formula & symmetry & system & method & remark & result \\
\hline
PtOF2 & Pca21 & (010) surface, ending in F over F and Pt, from the bulk band edges & HSE06 & - & ionization energy 10.46 eV \\
monoclinic HfO2 & - & Ba_Hf–F_O center & r2SCAN & - & lowest energy found relative to the nearest pair (charge -1, 3.57 Å apart) 0.58 eV; lowest energy found relative to the nearest pair (charge -1, 3.73 Å apart) 0.75 eV; lowest energy found relative to the nearest pair (charge -1, 3.92 Å apart) 0.65 eV; lowest energy found relative to the nearest pair (charge -1, 4.28 Å apart) 0.69 eV; lowest energy found relative to the nearest pair (charge -1, 4.52 Å apart) 0.68 eV; lowest energy found relative to the nearest pair (charge -1, 4.77 Å apart) 0.56 eV \\
InNi2Zr2Sb & I-42d & (0 0 1)-oriented surface, outermost layer Zr2InSb, subsurface 2 Ni, from the bulk band edges & r2SCAN & - & ionization energy 4.41 eV \\
Ir3Se8 & R-3 & (11-20)-oriented surface, outermost layer half a plane of IrSe2, subsurface Se & r2SCAN & - & outer atoms move out from slab middle (Se) -0.08 Å; outer atoms move out from slab middle (Ir) -0.48 Å \\
stannite CdCu2SiTe4 & I-42m & (1 1 0)-oriented surface, outermost layer CdSiTe2, subsurface Te, from the bulk band edges & HSE06 & - & ionization energy 5.22 eV \\
BeCu2SiTe4 & I-42m & V_Be & r2SCAN+rVV10 with HSE06 band edges & - & transition level above valence band (0/-1) 0.04 eV; transition level below conduction band (0/-1) 0.78 eV; transition level above valence band (-1/-2) 0.14 eV; transition level below conduction band (-1/-2) 0.68 eV \\
wolframite-type TaGaO4 & - & Ta_i & DD-RSH-CAM & - & transition level above valence band (+5/+4) 4.32 eV; transition level below conduction band (+5/+4) 2.03 eV; transition level above valence band (+4/+1) 4.65 eV; transition level below conduction band (+4/+1) 1.70 eV; transition level above valence band (+1/0) 5.15 eV; transition level below conduction band (+1/0) 1.20 eV \\
CdSn0.65Si0.35As2 & I-42d & configurationally random alloy & r2SCAN+rVV10 & - & mean nearest neighbour distances (Sn–As) 2.61 Å; mean nearest neighbour distances (Si–As) 2.38 Å \\
Cu2La2GeSi & P-6m2 & (10-12)-oriented surface, outermost layer CuGe, subsurface 2 La & r2SCAN & - & work function 3.34 eV \\
SrCaF4 & R-3m & Sr vacancy & r2SCAN with HSE06 band edges & further charges may be stable & emission width at 300 K (electron capture at charge -1) 1.14 eV \\
GaMg2PN4 & Pmn21 & Ga_N, 4b site (0.22, 0.81, 0.09) & HSE06 & further charges may be stable & transition level above valence band (+1/0) 2.27 eV; transition level below conduction band (+1/0) 1.78 eV; transition level above valence band (0/-1) 2.95 eV; transition level below conduction band (0/-1) 1.10 eV; transition level above valence band (-1/-2) 3.87 eV; transition level below conduction band (-1/-2) 0.17 eV \\
Ni2La3P2N3 & I4/mmm & - & r2SCAN & - & formation energy -1.36 eV per atom \\